[DFT-r2SCAN] Li3O in P63/mcm: theoretical Eg = 0.00 eV
[DFT-r2SCAN] Sn2AuNb in P31: theoretical Eg = 0.00 eV
[DD-r²SCANH with spin-orbit coupling] defect chalcopyrite Ga2HgSe4 in I-4: theoretical Eg = 1.98 eV; vs lab value: band gap 1.95 eV (300 K, unpolarized, optical absorption)
[rev-vdW-DF2] Cd3Sb2S in P-6m2: theoretical Eg = 0.00 eV
[DFT-HSE06] CaSr3H6F2 in F-43m: theoretical Eg = 3.20 eV
[r²SCAN+rVV10] SnZnCu2O4 in C2/m: theoretical Eg = 0.75 eV
[DFT-HSE06] KMo3Si2O9 in Ama2: theoretical Eg = 2.31 eV
[DFT-HSE06] NaF3 in R-3m: theoretical Eg = 4.23 eV
[DFT-r2SCAN] RuCaSb2Te6 in P2/m (remark: without spin-orbit coupling): theoretical Eg = 0.05 eV
[DFT-r2SCAN] Mg5B3O9F in Pnma: theoretical Eg = 6.17 eV
[DFT-HSE06] LiMoAsS in P63mc: theoretical Eg = 1.36 eV
[DFT-r2SCAN] FeCoCu2Be3 in Cmcm: theoretical Eg = 0.00 eV